DFT results

formula	system	functional	remark	common logarithm of the reaction probability per molecule striking the surface from the gas at 300 °C
the reaction Rh(CH2CHCH2)(CO)2* → Rh(CH2CCH2)(CO)2* + H* on Si-terminated MnP-type RhSi(011) (axes b < a < c) precovered with 20.2 Rh per nm²	1.58 nm² cell	harmonic transition-state theory on r2SCAN+rVV10//rev-vdW-DF2	the same calculation in rev-vdW-DF2 missed its lab check on clean surfaces' barriers; the surface itself rearranges; may be too fast, as any rise to the separated fragments isn't counted	0.0